Within rev-vdW-DF2 on r2SCAN+rVV10 geometries, the reaction Si-Si + H2O → Si-OH + H-Si of one molecule with one Si-Si bond in Si-rich a-SiN:H with 13 at.% H (Si₅₂N₅₆H₁₆ model) (via the lowest-energy TS located among the bonds studied) (remark: barely checked against measurements; the glass is a bond-switching model; probably about 0.2 eV too low, to judge by coupled cluster on molecules) is found to have a ΔE‡ relative to the molecule's lowest minimum beside the bond of 0.96 eV.
The reaction O-H* + Ru(tmm)(CO)3 → O-Ru(CO)3(tmm·H)* (Ru(tmm)(CO)3 = tricarbonyl(trimethylenemethane)ruthenium) on wurtzite-type CoO(0001) surface with a bridging OH coverage of 5.7 nm⁻² (model of the native oxide of Co) (1.40 nm² surface unit cell) was studied in r2SCAN+rVV10 (remark: this method missed its lab check on barriers; the saddle may be that of another motion), where its activation energy E_a referenced to the adsorbed state equals 0.87 eV and its apparent activation energy relative to the separated reactants equals 0.20 eV.